- tetragonal Ga1 Hf1 V1 in No. 139: DFT (PBEsol) rigidity modulus 72 GPa, modulus of elasticity 187 GPa
- tetragonal As1 O5 V1 in No. 85: r2SCAN+U rigidity modulus 38 GPa, modulus of elasticity 86 GPa
- tetragonal N2 Sb1 Th2 in No. 139: r2SCAN meta-GGA rigidity modulus 38 GPa, modulus of elasticity 97 GPa
- orthorhombic Bi1 Fe1 Ra2 S5 in No. 62: r2SCAN+rVV10 rigidity modulus 19 GPa, modulus of elasticity 48 GPa
- tetragonal In3 Nb1 Ti4 in No. 139: r2SCAN meta-GGA rigidity modulus 49 GPa, modulus of elasticity 128 GPa
- tetragonal In1 Pd6 Ta1 in No. 123: r2SCAN meta-GGA rigidity modulus 82 GPa, modulus of elasticity 216 GPa
- BaSr3Sn4O12 in Pm: r2SCAN meta-GGA rigidity modulus 81 GPa, modulus of elasticity 208 GPa
- cubic Al7 Cu16 Er6 in No. 225: r2SCAN meta-GGA rigidity modulus 62 GPa, modulus of elasticity 156 GPa
- monoclinic B1 N2 Ti4 in No. 12: r2SCAN meta-GGA rigidity modulus 132 GPa, modulus of elasticity 322 GPa
- trigonal Al1 Ge3 Sr2 in No. 156: r2SCAN meta-GGA rigidity modulus 32 GPa, modulus of elasticity 80 GPa
- orthorhombic Ho2 Ni3 Si5 in No. 72: r2SCAN meta-GGA rigidity modulus 84 GPa, modulus of elasticity 212 GPa
- monoclinic Cu2 O4 Sc1 in No. 15: r2SCAN meta-GGA rigidity modulus 77 GPa, modulus of elasticity 203 GPa
- Ti3Fe2Be in P4/mmm: r2SCAN meta-GGA rigidity modulus 109 GPa, modulus of elasticity 271 GPa
- hexagonal Fe1 Sn2 Zr6 in No. 189: DFT (PBEsol) rigidity modulus 51 GPa, modulus of elasticity 134 GPa
- Sr7Nb6O21 in R-3: DFT (PBEsol) rigidity modulus 72 GPa, modulus of elasticity 185 GPa
- triclinic Ag16 Co1 Hg8 O32 Si7 in No. 1: r2SCAN meta-GGA rigidity modulus 16 GPa, modulus of elasticity 44 GPa